Q: What does HSE12s give for VNa3SSe3 (#160)?
A: The bulk modulus is 9 GPa.

Q: What does DFT-PBEsol give for NiCo3Zr4Si4 (#121) (remark: doubtful: the smearing may have much effect on the result)?
A: The spin polarisation near the Fermi level is -15.37 % and the largest spin moment on one atom is 0.465 μB.

Task: estimate the DFT (LDA) result for Ti5Ru6W (#65).
Answer: density of states within about 0.4 eV of the Fermi level 0.750 states/eV per atom

Task: estimate the DFT (LDA) result for V2WHf2Se10 (#164) (remark: doubtful).
Answer: elastic constant C44 26.64 GPa, magnetocrystalline anisotropy (positive for an easy axis) -0.012 meV/atom, magnetocrystalline anisotropy per volume (positive for an easy axis) -0.095 MJ/m³, orbital moment of the most magnetic element -0.004 μB and Poisson's ratio (Hill average) 0.198